Computed values

We ran r²SCAN+rVV10 on TaSi2 (10-11) on top of TiSi2 (021) (Cmcm) and found that its work of separation is 2.76 J/m², its shortest distance across is 2.21 Å and its contact potential is -0.33 eV. We ran r²SCAN with HSE06 band edges on ScRe2 on top of AlN (0001) (remark: this method failed its lab check) and found that its electron barrier is 2.58 eV and its hole barrier is 3.02 eV.